AgPt₃La₄ (Pmm2, No. 25) by DFT (r2SCAN) → color coordinate L* 70, a* 2, CIELAB b* -2, colour coordinate C* (CIELAB) 3
Sn₃GaNi₄Y₂ (P4̄m2, No. 115) by DFT (r2SCAN) → color coordinate L* 73, a* 3, CIELAB b* 6, colour coordinate C* (CIELAB) 7
Mg5InSn3 (P63/mcm) by DFT (r2SCAN) → color coordinate L* 90, a* 1, CIELAB b* 0.00, colour coordinate C* (CIELAB) 1
SnAu₂La (P6₃/mmc, No. 194) by DFT (r2SCAN) → color coordinate L* 75, a* 0.00, CIELAB b* 2, colour coordinate C* (CIELAB) 2
Ni₃Sr₂Ge₅ (Ibam, No. 72) by DFT (r2SCAN) → color coordinate L* 74, a* 3, CIELAB b* 7, colour coordinate C* (CIELAB) 8
InAu₄ (P2₁/c, No. 14) by DFT (r2SCAN) → color coordinate L* 86, a* -1, CIELAB b* 6, colour coordinate C* (CIELAB) 6
Sc4CuGaO (Cmcm) by DFT (r2SCAN) → color coordinate L* 78, a* 0.00, CIELAB b* 3, colour coordinate C* (CIELAB) 3
Y3Sc2Cu3 (Immm) by DFT (r2SCAN) → color coordinate L* 75, a* 0.00, CIELAB b* 6, colour coordinate C* (CIELAB) 6
Co₃FeZr₄ (I4/mmm, No. 139) by DFT (r2SCAN) → color coordinate L* 76, a* 0.00, CIELAB b* 0.00, colour coordinate C* (CIELAB) 1
YCu3Au2 (P6/mmm) by DFT (r2SCAN) → color coordinate L* 80, a* 0.00, CIELAB b* 9, colour coordinate C* (CIELAB) 9
Pt9Cu2Zn (P4/mmm) by DFT (r2SCAN) → color coordinate L* 87, a* 1, CIELAB b* 3, colour coordinate C* (CIELAB) 3
PtCoMnTi (F4̄3m, No. 216) by DFT (r2SCAN) → color coordinate L* 80, a* -1, CIELAB b* 1, colour coordinate C* (CIELAB) 2
Co2MoAl (P4/mmm) by DFT (r2SCAN) → color coordinate L* 78, a* 2, CIELAB b* 0.00, colour coordinate C* (CIELAB) 2
Cu₂YCa (Amm2, No. 38) by DFT (r2SCAN) → color coordinate L* 83, a* 0.00, CIELAB b* 13, colour coordinate C* (CIELAB) 13
Mo₂Hf (Fd3̄m, No. 227) by DFT (r2SCAN) → color coordinate L* 84, a* -2, CIELAB b* 1, colour coordinate C* (CIELAB) 2
Ga₇Cu₂Sc₃ (R3̄m, No. 166) by DFT (r2SCAN) → color coordinate L* 81, a* 1, CIELAB b* 0.00, colour coordinate C* (CIELAB) 1